Computed values

With HSE06, we obtain for Znᵢ in normal spinel MgAl₂O₄ a d_min(Zn–O), q = +2 of 1.85 angstrom, a d_min(Zn–O), q = 0 of 1.88 angstrom and a d_min(Zn–O), q = -2 of 2.02 angstrom.